Simulation summary

Q: What does r²SCAN+rVV10 on r²SCAN geometries give for cleavage fracture on (110) planes in NiSi (Pnma) (structure of MnP type with axes ordered b < a < c, corrugated cut with 0.40 Å interdigitation of the halves, Si terminations top and bottom) (remark: not checked against measurements; this cut was chosen for its relaxed work, and a flat one may break fewer bonds)?
A: The rigid W_sep (both faces together, unrelaxed) is 5.25 J/m2 and the maximum traction under rigid separation (estimated at the r2SCAN peak-traction opening) is 30.1 GPa.

Q: What does PBEsol on rescaled r²SCAN geometries give for cleavage on the (211) plane of CoAl (Pm-3m) (cut between atomic planes 1.15 Å apart, with Co and Al outermost on both sides) (remark: not checked against measurements; alternating moments, which are left out, would lower it)?
A: The rigid W_sep (both faces together, unrelaxed) is 5.92 J/m2 and the maximum traction under rigid separation (estimated at the r2SCAN peak-traction opening) is 36.4 GPa.

Q: What does RPBE on rescaled r²SCAN geometries give for cleavage on the (110) plane of RuO2 (P42/mnm) (rutile-type structure, cut between atomic planes 0.70 Å apart, with O outermost on both sides) (remark: not checked against measurements; alternating moments, which are left out, would lower it)?
A: The rigid W_sep (both faces together, unrelaxed) is 2.25 J/m2 and the maximum traction under rigid separation (estimated at the r2SCAN peak-traction opening) is 23.0 GPa.

Q: What does r²SCAN+rVV10 on r²SCAN geometries give for cleavage fracture on (001) planes in Mo₂C (Pbcn) (ζ-Fe₂N-type (a < c < b), cleaved within a layer whose atoms are divided between the two surfaces, C termination on both) (remark: not checked against measurements; this cut was chosen for its relaxed work, and a flat one may break fewer bonds)?
A: The rigid W_sep (both faces together, unrelaxed) is 8.15 J/m2 and the maximum traction under rigid separation (estimated at the r2SCAN peak-traction opening) is 52.4 GPa.